YScAlN3 (I4mm) / DFT (PBE) / E_f: -1.4 eV per atom
YAlO3 (I4/mcm) / DFT (PBEsol) (remark: doubtful: it includes the strain energy of another functional's geometry) / E_f: -3.4 eV per atom [observed: YAlO3 (perovskite, Pnma): formation enthalpy = -1813.4 kJ/mol (298 K)]
Ba2BiNbO6 (Amm2, #38) / r²SCAN+rVV10 / E_f: -2.7 eV per atom
Li2CoNiO4 (P-3m1) / DFT (PBE) / E_f: -1.4 eV per atom